Calculated properties

Q: What does PBEsol give for elemental tantalum (Ta) [Im-3m] (in shear on (123) along [11-1], other stresses relaxed) (remark: not checked against measurements; the functionals may not fail in the same way)?
A: The γ<sub>eng</sub> at τ<sub>peak</sub> is 23.6 %.

Task: estimate the r²SCAN result for zinc monoxide (ZnO) [P6<sub>3</sub>mc] (wurtzite structure, in shear on (10-10) along [0001], other stresses relaxed) (remark: not checked against measurements; in r2SCAN an instability sets in before the peak).
Answer: γ<sub>eng</sub> at τ<sub>peak</sub> 32.6 %

Q: What does PBEsol give for carbon (C) [Fd-3m] (in shear on (001) along [110], other stresses relaxed) (remark: not checked against measurements; in r2SCAN an instability sets in before the peak)?
A: The γ<sub>eng</sub> at τ<sub>peak</sub> is 22 %.

Task: estimate the RPBE result for RhAl [Pm-3m] (in shear on (112) along [-1-11], other stresses relaxed) (remark: not checked against measurements).
Answer: γ<sub>eng</sub> at τ<sub>peak</sub> 31.5 %

Task: estimate the r²SCAN result for Ag [Fm-3m] (in shear on (001) along [100], other stresses relaxed) (remark: not checked against measurements).
Answer: γ<sub>eng</sub> at τ<sub>peak</sub> 10.5 %

Q: What does r²SCAN give for columbium (Nb) [Im-3m] (in shear on (110) along [1-11], other stresses relaxed) (remark: not checked against measurements; the structure may change to another form before the highest stress)?
A: The γ<sub>eng</sub> at τ<sub>peak</sub> is 21 %.